Simulation summary

α-quartz SiO2 in P3221, C on O's site next to interstitial K, charge -1, C1 symmetry, local vibrational mode: the only one, in a phonon gap by PBEsol at r²SCAN's lattice (remark: its lab check passed, but had no case like this) -> harmonic wavenumber 1012 cm-1
Ru(0001), with a full layer of H in fcc hollows, reaction MoCl5 → MoCl4* + Cl*, 1.01 nm² cell, gas at 10 Pa by transition-state theory on rev-vdW-DF2//r²SCAN+rVV10 (remark: this method missed its lab check on sticking probabilities; another reaction may be faster) -> log10 of the reverse rate constant in s⁻¹ (250 °C) 7.4
a-InGaZnO₄ obtained at a quenching rate of 270 K ps⁻¹, O atom (neighbours Ga at 1.80 Å (which has 3 O), Zn at 1.94 Å (5 O), In at 2.11 Å (6 O); 2.75 Å from the defect) at an O vacancy (charge +1; the missing O was bonded to 1 In, 1 Ga and 2 Zn; nearest metals Ga at 1.8 Å, Zn at 2.1 Å, In at 2.3 Å, Zn at 2.7 Å and Ga at 3.5 Å) by HSE06 on r²SCAN geometries (remark: a learned potential made the glass; it may ionize in a larger cell; this form is never the stable one in HSE06) -> net s spin on the atom (in its PAW sphere) 0.006 electrons, net p spin on the atom (in its PAW sphere) 0.071 electrons
SiH(NMe2)3 adsorbed on amorphous HfO2 with 6.7 OH per nm², coverage 0.84 per nm², intact by r²SCAN+rVV10 (remark: one small patch, and a learned potential made the glass) -> net Bader charge on the adsorbate 0.05 e, vacuum level shift on adsorption -0.38 eV